Computed values

At the r²SCAN level, Sr$_2$ZnGe$_2$OS$_6$ (P-42$_1$m) (T/K = 600) shows a frequency below which phonons contribute 50% of κ$_L$ of 37 cm-1 and a frequency below which phonons contribute 90% of κ$_L$ of 98 cm-1.

At the r²SCAN level, BaNb$_2$F$_{12}$ (P1) shows a powder d$_{eff}$ of 0.28 pm/V, a maximum second-order NLO coefficient d for co-polarized fundamental and SH waves of 0.52 pm/V and a nonlinear optical Miller delta δ$_M$ of 0.163 pm/V.